Simulation summary

## tetragonal Ir3Si in I4/mcm
r²SCAN results
volume: 13.7 Å³/atom

## monoclinic Ga3Y7N2 in P2/m, Hg at the Ga position (Hg(Ga)) (12-fold site), 1 in 6
LDA results
density of states within about 0.4 eV of the Fermi level: 0.536 states/eV per atom

## MoCo3Si5 in P3m1, (11-20) surface, 7.5 Å film
r²SCAN results
remark: doubtful: the k-mesh, or the interpolation on it, may be too coarse
work function: 4.87 eV

## tetragonal Al3Y5C4 in P4/mbm
AM05 results
density of states within about 0.4 eV of the Fermi level: 0.351 states/eV per atom

## In4AsSb3 in C2/m, (010) surface, 6.2 Å film
HSE06 results
remark: doubtful: it includes the strain energy of another functional's geometry
surface energy: 0.50 J/m2

## monoclinic Zn2Sn3MgO6 in Cm, neutral Sn-site vacancy (V(Sn)) (site 1 of 3), 24-atom cell, from the pure elements
SevenNet-0+D3(BJ) (machine-learned potential) results
formation energy: 3.34 eV

## rhombohedral potassium hydrosulfide (KHS) in R3m, (11-20) slab, 12.3 Å film
PBEsol results
remark: doubtful: this method may have relaxed the cell to another structure than the given one
electron affinity: 1.67 eV

## rhombohedral Pt2Ti2GeSi in R3m
HSE06 results
computed widest gap near the Fermi level: 1.649 eV
computed gap between filled and empty levels: 1.649 eV

## hexagonal Ga3Pd2RhSc3 in P-62m, (10-10) slab, 6.3 Å film
r²SCAN results
mean distance to the nearest neighbour: 2.603 Å
distance between the film's outermost nuclei: 4.544 Å
shortest distance between two atoms: 2.545 Å

## monoclinic Pb5S2I6 in C2/m, 2D form, 3 layers
HSE06 results
ionization energy: 6.32 eV

## alpha-cristobalite germanium dioxide in P41212, (001) slab, 7.2 Å film
PBEsol results
surface energy: 1.55 J/m2

## Heusler TiCo2Al in Fm-3m, W substituting for Ti, 12.5% W
PBEsol+DMFT results
largest lasting moment of a d shell in the paramagnet: 0.416 μB
largest instantaneous moment of a d shell: 1.581 μB